Simulation summary

crystal  space group  system  method  result
wakefieldite (O₄VY)  -  element: V  r2SCAN+U, harmonic  single-axis r.m.s. atomic displacement √⟨u²⟩ of V at T = 298 K (r2SCAN with Hubbard U) 0.067 angstrom
calcite-type AlBO₃  R-3c, no. 167  -  BSE on r2SCAN  B K-edge linear dichroism 29.70 Mb
CsRu(CN)3  R3m  (11-20) surface  r2SCAN+rVV10  surface formation energy 0.7 J m⁻²
I₂SnSr₃  Immm, no. 71  -  r2SCAN+rVV10  net magnetization 0.0 μB per atom